Simulation summary

When a hydrogen–sulfur defect pair (H_i–S_O) in monoclinic HfO2 [P21/c] (charge -1, at a 3-fold site of O, C1 symmetry, local vibrational mode: the 3rd highest of 3) is calculated with HSE06 at r2SCAN's lattice, the harmonic wavenumber is 939 cm-1.

When the band of the O-H stretch of hydrogen-bonded OH bonded to Si (the higher in wavenumber of 2 such; one mode per cell) at the reacting site before the step O-Hf(C5H5)(NMe2)2* → O-HfH(C5H5)(NMe2)* + MeN=CH2 (earlier: HfCp(NMe2)3 binds at O-H and loses NMe2 as HNMe2) on (101) surface of α-cristobalite SiO2 with 4.9 Q³ silanols/nm² (A_cell = 1.6 nm²) is calculated with PBEsol (remark: such values missed their lab check in r2SCAN+rVV10), the harmonic wavenumber is 3121 cm-1.

When the band of the antisymmetric Al-F stretch of F bonded to two Al (mixed with the motion of the slab's own bonds; skeletal bend at Al bonded to three F and three O; the lower in wavenumber of 2 such; 8 modes per cell) on fluorinated α-Al2O3(0001), with 15.3 bridging F per nm² (A_cell = 1.4 nm²) is calculated with r2SCAN+rVV10 (remark: such values missed their lab check in r2SCAN+rVV10; less sure, as it couples to atoms that were held), the harmonic wavenumber (intensity-weighted mean) is 504 cm-1.

When a vacancy of C next to interstitial H in 4H-SiC [P63mc] (4H polytype, charge -1, C1 symmetry, local vibrational mode: the highest of 2, an asymmetric Si-H-Si stretch) is calculated with HSE06 at r2SCAN's lattice (remark: rough, as the stretch pulls hard on its neighbours), the harmonic wavenumber (96-site cell) is 1451 cm-1.

We ran ωB97X-D3(BJ) on gaseous XeF3⁻ (singlet, anion of: xenon trifluoride) and found that its harmonic wavenumber (mode 1 of 6 in ascending order) is 94 cm-1, its harmonic wavenumber (mode 2 of 6 in ascending order) is 202 cm-1, its harmonic wavenumber (mode 3 of 6 in ascending order) is 220 cm-1, its harmonic wavenumber (mode 4 of 6 in ascending order) is 238 cm-1, its harmonic wavenumber (mode 5 of 6 in ascending order) is 453 cm-1 and its harmonic wavenumber (mode 6 of 6 in ascending order) is 507 cm-1.

We ran PBEsol on the band of the wag of AsH2 bonded to Si (one mode per cell) at the reacting site after the step AsH3(g) → AsH2* + H* (at the two atoms of one dimer (bare Si and bare Ge)) on Si(001)-2×1 surface without adsorbates (A_cell = 2.4 nm²) (remark: the product may have lower forms) and found that its harmonic wavenumber is 566 cm-1.

When the band of the symmetric N-H stretch of hydrogen-bonded NH2 bonded to Si (one mode per cell) at the reacting site after the step N-H* + HfCp(NMe2)3 → N-Hf(C5H5)(NMe2)2* + HNMe2 on β-Si3N4(0001) with 6.0 NH2 and 6.0 NH per nm² (1.5 nm² cell) is calculated with r2SCAN+rVV10 (remark: such values missed their lab check in r2SCAN+rVV10; the product may have lower forms), the harmonic wavenumber is 3438 cm-1 and the harmonic wavenumber with D in place of H is 2487 cm-1.

We ran r2SCAN+rVV10 on the band of the bend of GeH bonded to three Ge (8 modes per cell) on OH/H-terminated Ge(100)-(2×1) (one of each per dimer, all OH on the same side of the dimer row) (A_cell = 1.3 nm²) and found that its harmonic wavenumber (intensity-weighted mean) is 549 cm-1 and its harmonic wavenumber with D in place of H is 392 cm-1.

When a phosphorus substitutional on gallium (P_Ga) in β-Ga2O3 [C2/m] (charge +2, at a 4-fold site of Ga, Cs symmetry, local vibrational mode: the 2nd highest of 4) is calculated with r2SCAN (remark: its lab check passed, but had no case like this), the harmonic wavenumber is 966 cm-1.

When a titanium–carbon defect pair (Ti_Mo–C_S) in molybdenite (MoS2) [P63/mmc] (2H polytype, at the measured lattice, charge -1, Cs symmetry, local vibrational mode: the highest of 3) is calculated with RPBE, the harmonic wavenumber is 629 cm-1.

When Ta on Hf's site next to interstitial H in HfZrO4 [Pc] (polar orthorhombic phase, Hf and Zr in alternate (001) planes, charge -2, C1 symmetry, local vibrational mode: the highest of 3) is calculated with PBEsol at r2SCAN's lattice, the harmonic wavenumber is 1797 cm-1.

When the band of the bend of NH bonded to three Al (2 modes per cell) at the reacting site after the step N2H4(g) → N2H3* + H* (at two bonded surface atoms (bare Al and bare N)) on clean AlN(10-10) (A_cell = 1.2 nm²) is calculated with PBEsol (remark: the product may have lower forms), the harmonic wavenumber (intensity-weighted mean) is 852 cm-1.